[r²SCAN ΔSCF] TaC(001)/m-HfO2(001)/TaC(001) stack, Ta atom (bonded to 5 C at 2.15 to 2.29 Å; 2.4 Å from the defect's centre; 4.4 Å into the electrode from the electrode's outer plane) at a C vacancy (4.4 Å into the electrode from the electrode's outer plane) in a stack (remark: atoms' shifts narrowly missed their lab check; one small model of the interface; the stack has a lower, rebuilt form): Ta 4f binding energy relative to gas-phase TaF5 (solid referenced to the Fermi level, gas to the vacuum level) = -12.25 eV, Ta 4f core-level shift relative to the mean binding energy inside the defect-free electrode = -0.27 eV
[LAK ΔSCF on r²SCAN geometries] TaN(001)/m-HfO2(001)/TaN(001) stack, Ta atom (bonded to 1 H at 1.91 Å, 5 N at 2.08 to 2.48 Å and 1 Ta at 2.84 Å; bonded to the added H; in the electrode's outer plane) at interstitial H (1.8 Å into the monoclinic HfO2(001) from the electrode's outer plane) in a stack (remark: atoms' shifts narrowly missed their lab check; one small model of the interface; the stack has a lower, rebuilt form): Ta 4f binding energy relative to gas-phase TaF5 (solid referenced to the Fermi level, gas to the vacuum level) = -11.76 eV, Ta 4f core-level shift relative to the mean binding energy inside the defect-free electrode = 0.11 eV